Calculated properties

With r²SCAN+rVV10, we obtain for monoclinic As1 S3 Sb1 in #14 a modulus of rigidity of 14 GPa and a Young's modulus of elasticity of 33 GPa. Calculations on monoclinic C1 Mo2 Nb3 in #11 with r2SCAN yield a V/N of 15.2 Å³ per atom.